Simulation summary

wurtzite zinc oxide in P6_3mc, Ir substitutional on Zn by r²SCAN (remark: the spin is unsure) → local magnetic moment on the Ir atom in charge state 0, within its PAW sphere 1.92 μB
indium gallium zinc oxide in R3m, Ir substitutional on In by r²SCAN (remark: the spin is unsure) → local magnetic moment on the Ir atom in charge state +1, within its PAW sphere 0.72 μB